| Formula | Symmetry | Case | Theory | Remark | Density of states within about 0.4 eV of the Fermi level [states/eV per atom] |
|---|---|---|---|---|---|
| NbScSi | P4/nmm | neutral niobium-on-scandium antisite (NbSc), simulation box of 24 atoms | r2SCAN meta-GGA | doubtful: the average over energy may be far from the value at the Fermi level itself, and can even change the other way | 0.672 |
| Ga₃AgPt₄Ca₂ | P4̄m2 | neutral platinum vacancy (VPt) (site 3 of 3), simulation box of 40 atoms | HSE06 hybrid DFT | - | 0.294 |
| SnIrLa | P31m | - | r2SCAN meta-GGA | - | 0.548 |
| InZnAuBa | R3m | neutral indium vacancy (VIn), simulation box of 32 atoms | DFT (PBEsol) | - | 0.648 |